Calculated properties

## RbNaCdTe₂ in #156
HSEsol results
theoretical band gap: 1.4 eV

## RbNaCrO₄ in #173
r²SCAN+rVV10 results
theoretical band gap: 3.4 eV